Simulation summary

According to r²SCAN, trigonal Ba2 F6 Ni1 [P-3m1] (remark: doubtful) has an average electron effective mass of 4.96 m₀.
According to AM05, Mg4ZrAg5 [P4/mmm] (remark: doubtful: it includes the strain energy of another functional's geometry) has a formation enthalpy of -0.20 eV per atom.
At the HSE level, a Va_Ba^{0} center in monoclinic As2 Ba1 Sb1 [C2/m] (calculated in a cell of 32 atoms) shows an electronic density of states near the Fermi level (within about 0.4 eV) of 0.245 states/eV per atom.
According to r²SCAN, a nanosheet of orthorhombic Hg1 I1 N1 O3 [Pnma] (thickness of 2 layers) has an average electron effective mass of 1.03 m₀.
According to MACE-MPA-0 (machine-learned potential), monoclinic Cd1 Cs2 Ge1 O2 S2 [C2] has a highest Γ-point phonon frequency of the simulation cell of 648.3 cm^-1.
At the r²SCAN level, tetragonal Hg1 P2 [P43212] shows an atomic volume of 23.0 Å3/atom.
According to vdW-DF-cx, Cs3HSe2O8 phase III has a formation enthalpy of -1.33 eV per atom.
At the DFT-LDA level, Sn substituting for Al in Cr3Al [Pm-3n] (1 in 8) (remark: doubtful: it includes the strain energy of another functional's geometry) shows a substitution energy of 1.58 eV.
According to DFT-LDA, chalcopyrite AISe(110) (4.3 Å thin film) has an ionization potential of 6.00 eV.
At the GGA-PBEsol level, a Ga_Sn center in tetragonal At2 Cl2 Cs2 Sn1 [I4/mmm] (1 out of 5) shows a substitution energy of 0.56 eV.
At the HSE level, Ga substituting for Nb in D022 NbPd3 [I4/mmm] (1 in 9) shows an electronic density of states near the Fermi level (within about 0.4 eV) of 0.338 states/eV per atom.
According to DD-RSH-CAM, monoclinic Ag1 Au2 Rb1 Se2 [C2/m] has a computed band gap of 3.24 eV.
At the r2SCAN+SOC level, tetragonal Nb5 Se4(110) [I4/m] (7.0 Å thin film) (remark: doubtful: the average over energy may be far from the value at the Fermi level itself, and can even change the other way) shows an electronic density of states near the Fermi level (within about 0.2 eV) of 0.712 states/eV per atom.
At the HSE06+D3 level, a nanosheet of triclinic Pd1 S6 Ti2 [P-1] (1 monolayer) shows an EA of 5.12 eV.
According to HSE, a Ge_Pb center (site 3 of 3) in monoclinic Pb3 S4 Se1 Sn2 [C2] (1 out of 15) (remark: doubtful: it includes the strain energy of another functional's geometry) has a substitution energy of 0.76 eV.
According to r²SCAN, Ru substituting for Co in Co2FeAl [Fm-3m] (25% Ru) has an a of 5.744 Å, a mean dopant-site bond length (CN = 8) of 2.513 Å and a per-atom volume change ΔV/V_0 of 4.601 %.
At the GGA-PBEsol level, a Va_Ni^{0} center (site 2 of 3) in tetragonal Cu1 Ni3 [I4/mmm] (32-atom supercell, Ni-rich conditions) shows a ΔE_f of 1.54 eV.
According to r²SCAN, Cu substituting for Pd in Zr3PtPd2Al3 [P31m] (1 in 6) has an electronic density of states near the Fermi level (within about 0.4 eV) of 0.627 states/eV per atom.
At the HSE level, a Zn_Ge center (site 1 of 2) in hexagonal dinickel germanide (Ni2Ge) [P-62m] (1 out of 9) (remark: doubtful: it relaxed to a cell whose proportions differ from the given one's by over 8%) shows a substitution energy of 1.53 eV.
According to r2SCAN+SOC, a Hf_Nb^{0} center in orthorhombic Hf1 N2 Nb1 [Pbcm] (32-atom supercell, elemental reference states) (remark: doubtful: it includes the strain energy of another functional's geometry) has a ΔE_f of -1.05 eV.
At the HSE level, monoclinic S4 Sn1 V1(001) [P21/c] (9.3 Å thin film) (remark: doubtful) shows an E_vac − E_F of 4.77 eV.
At the HSE level, a Nb_Ta center (site 2 of 2) in tetragonal Mo1 Ta3 W4 [P4/mmm] (1 out of 12) shows an electronic density of states near the Fermi level (within about 0.4 eV) of 0.469 states/eV per atom.
According to rev-vdW-DF2, monoclinic As2 Au2 Pd3 Sn1 [Cm] has an electronic density of states near the Fermi level (within about 0.4 eV) of 0.401 states/eV per atom.
At the r2SCAN-L level, orthorhombic Al3 Ni5 [Pbam] (remark: doubtful: it includes the strain energy of another functional's geometry) shows a formation enthalpy of -0.56 eV per atom.